{"compound": "Fr2Li2HfTe4", "space_group": "C222", "method": "r2SCAN+rVV10", "distance to the next valence band [eV]": 0.61}